DFT results

r2SCAN+rVV10 gives iron incorporated on the aluminum sublattice in In3AlAs4 (P-43m, #215) (an ordered alloy) a number of singly occupied orbitals in the 0 charge state of 5, a number of singly occupied orbitals in the -1 charge state of 4, a local magnetic moment on the Fe atom in charge state 0, within its PAW sphere of 3.58 Bohr magnetons and a local magnetic moment on the Fe atom in charge state -1, within its PAW sphere of 3.28 Bohr magnetons.
optB88-vdW//r2SCAN+rVV10 gives the reaction O-H* + Hf(NMe2)4 → O-Hf(NMe2)3* + HNMe2 (Hf(NMe2)4 = tetrakis(dimethylamido)hafnium) at a full inhibitor layer of butanal (bound by butanal + H* → C4H9O*; 3.0 per nm²), less one molecule per cell, on m-ZrO2(-111) hydroxylated with 4.5 bridging OH nm⁻² (1.33 nm² cell) (remark: not checked against measurements; the separated products may be too high) a reaction energy from the separated reactants to the separated products of -2.24 eV.
DFT (PBEsol) gives random substitution of silicon by boron in NiSi (Pnma, #62) (3.1 per 100 lattice sites, or 6% of the Si sites) a theoretical density of 6.12 g/cc and a volume change relative to the perfect crystal with the same number of lattice sites (uncertainty at least 0.5 percentage points) of -1.8 %.
a collision-limit estimate on ωB97M-V//PBE0-D3(BJ) gives the gas-phase reaction CoMe(CO)4 → CoMe(CO)3 + CO (remark: not checked against measurements; a ground state's spin is unsure) a log10 of an upper bound on the high-pressure rate constant in s⁻¹ at 200 °C of 7.3, a log10 of an upper bound on the high-pressure rate constant in s⁻¹ at 300 °C of 9.2 and a log10 of an upper bound on the high-pressure rate constant in s⁻¹ at 400 °C of 10.6.